DFT results

At the r2SCAN ΔSCF on r2SCAN+rVV10 geometries level, a C atom (bonded to H and 2 C; one of 5 alike) of intact adsorbed PhSH on bare Cu(111) (coverage 1.14 per nm²) (remark: not checked against measurements) shows a core-level C 1s binding-energy shift (relative to C bonded to H and 2 C in gaseous PhSH, 1.39 and 1.39 Å from its heavy neighbours, after adding the adsorbate-free surface's work function) of -0.94 eV, an initial-state part of the C 1s shift (relative to C bonded to H and 2 C in gaseous PhSH, 1.39 and 1.39 Å from its heavy neighbours, after adding the adsorbate-free surface's work function) of 1.41 eV and a final-state (screening) part of the C 1s shift (relative to C bonded to H and 2 C in gaseous PhSH, 1.39 and 1.39 Å from its heavy neighbours, after adding the adsorbate-free surface's work function) of -2.35 eV.
At the PBEsol ΔSCF on r2SCAN+rVV10 geometries level, a C atom (in C2H6In; bonded to 3 H and In; one of 2 alike) of reacted InMe3 (split into C2H6In (on Al and Ni) and CH3 (on Al and Ni)) on NiAl(110) (clean surface) (coverage 1.08 per nm²) (remark: not checked against measurements; other products may be lower) shows a C 1s core-electron binding energy shift (ΔCEBE) from C attached to 3 H and one In in gaseous Me3In, with the substrate's pre-adsorption work function φ added of -1.38 eV.
According to HSE06 ΔSCF on r2SCAN+rVV10 geometries, a C atom (in a molecule with no bond to the surface; bonded to H and 2 C) of intact adsorbed hexafluoroacetylacetone (enol) on α-cristobalite SiO₂(101) surface with 4.9 single silanol groups per nm² (coverage 0.61 per nm²) (remark: not checked against measurements) has a C 1s core-electron binding energy shift (ΔCEBE) relative to C bonded to H and 2 C in the free Hhfac molecule of -0.02 eV.
According to PBEsol ΔSCF on r2SCAN+rVV10 geometries, a C atom (bonded to 2 H, C and Al; one of 2 alike) of intact adsorbed AlEt3 on am-Al₂O₃ with a surface F concentration of 7.2 at./nm² (coverage 0.90 per nm²) (remark: not checked against measurements; one small patch, and a learned potential made the glass; the surface is metastable, as it has a lower form; partly dissociated, with a bond stretched by over 18%; a bond of the surface opens) has a core-level shift (CLS) of C 1s relative to carbon bonded to 2 H, one C and one Al in the free AlEt3 molecule of 0.24 eV.
At the r2SCAN ΔSCF on r2SCAN+rVV10 geometries level, a C atom (in CH3; bonded to 3 H, and to Si of the surface) of reacted GaMe3 (split into C2H6Ga (on Ge) and CH3 (on Si)) on Si₀.₅Ge₀.₅(100)-(2×1):H with one H per dimer atom (coverage 0.82 per nm²) (remark: not checked against measurements; one random arrangement of the alloy; other products may be lower) shows a C 1s XPS chemical shift vs. gas-phase Ga(CH3)3 (C bonded to 3 H and Ga) of -0.51 eV, an initial-state part of the C 1s shift (relative to C bonded to 3 H and Ga in gaseous GaMe3) of 1.36 eV and a final-state (screening) part of the C 1s shift (relative to C bonded to 3 H and Ga in gaseous GaMe3) of -1.87 eV.
At the PBEsol ΔSCF on r2SCAN+rVV10 geometries level, a C atom (in CH3; bonded to 3 H, and to 3 Ru of the surface) of reacted SiMe3(NHSiMe3) (split into C5H16NSi2 (on Ru) and CH3 (on Ru)) on bare (0001)-oriented ruthenium surface (coverage 0.99 per nm²) (remark: not checked against measurements; other products may be lower) shows a core-level C 1s binding-energy shift (relative to C bonded to 3 H and Si in gaseous SiMe3(NHSiMe3), after adding the adsorbate-free surface's work function) of 0.13 eV.
According to r2SCAN ΔSCF on r2SCAN+rVV10 geometries, a C atom (in C8H13Pt; bonded to 3 H and C) of the adsorbed product of the step Pt(MeCp)Me3 → Pt(MeCp)Me2* + Me* on bare (111)-oriented iridium surface (coverage 0.98 per nm²) (remark: not checked against measurements; the product may have lower forms) has a core-level C 1s binding-energy shift (relative to C bonded to 3 H and C in gaseous Pt(MeCp)Me3, after adding the adsorbate-free surface's work function) of -0.85 eV, an initial-state part of the C 1s shift (relative to C bonded to 3 H and C in gaseous Pt(MeCp)Me3, after adding the adsorbate-free surface's work function) of 1.35 eV and a final-state (screening) part of the C 1s shift (relative to C bonded to 3 H and C in gaseous Pt(MeCp)Me3, after adding the adsorbate-free surface's work function) of -2.20 eV.
At the RPBE ΔSCF on r2SCAN+rVV10 geometries level, a C atom (bonded to H and 2 C, and to Si and Co of the surface; one of 6 alike) of intact adsorbed benzene on Si-terminated bare CoSi₂(111) surface (outermost trilayer Si-Co-Si) (coverage 0.91 per nm²) (remark: not checked against measurements) shows a core-level C 1s binding-energy shift (relative to C bonded to H and 2 C in gaseous C6H6, after adding the adsorbate-free surface's work function) of -0.35 eV.
According to r2SCAN ΔSCF on r2SCAN+rVV10 geometries, a C atom (in C7H9Ru; bonded to 3 H and C) of the adsorbed product of the step N-H* + Ru(EtCp)2 → N-Ru(EtCp)* + EtCpH on β-Si3N4(0001) with 6.0 NH2 and 6.0 NH per nm² (coverage 0.67 per nm²) (remark: not checked against measurements; the product may have lower forms) has a core-level C 1s binding-energy shift (relative to C bonded to 3 H and C in gaseous Ru(EtCp)2) of -1.25 eV, an initial-state part of the C 1s shift (relative to C bonded to 3 H and C in gaseous Ru(EtCp)2) of -0.42 eV and a final-state (screening) part of the C 1s shift (relative to C bonded to 3 H and C in gaseous Ru(EtCp)2) of -0.83 eV.
At the HSE06 ΔSCF level, a C atom (bonded to 1 C at 1.53 Å and 3 Si at 1.98 to 1.99 Å; 1.6 Å from the defect's centre; 3.2 Å into the 4H-SiC from the interface at the C face (000-1) of 4H-SiC) at a Si vacancy (charge +2; 3.9 Å into the 4H-SiC from the interface at the C face (000-1) of 4H-SiC) in a stack of SiO₂ on the polar planes of SiC (4H polytype, model 4) (remark: atoms' shifts narrowly missed their lab check; one small model of the interface; atoms move off their sites) shows a C 1s XPS chemical shift from the mean binding energy in the defect-free 4H-SiC interior of 2.04 eV.
According to PBEsol ΔSCF on r2SCAN geometries, the Al(C)-Hᵢ complex in cubic diamond (C) (charge 0, atom: C with 1 H at 1.10 Å, 3 C at 1.52 to 1.54 Å and 1 Al at 2.01 Å, 1.1 Å from the defect) (remark: such values missed their lab check; it made C-H's shift too negative) has a change in carbon 1s binding energy from its perfect-crystal value of -0.15 eV.
At the PBEsol ΔSCF on r2SCAN+rVV10 geometries level, a C atom (bonded to 2 C and N) of intact adsorbed aniline on hydroxylated monoclinic ZrO2(-111), with 4.5 bridging OH per nm² (coverage 0.75 per nm²) (remark: not checked against measurements; a bond of the surface opens) shows a C 1s core-level shift (CLS) referenced to C bonded to N and 2 C atoms in gas-phase PhNH2 of -0.80 eV.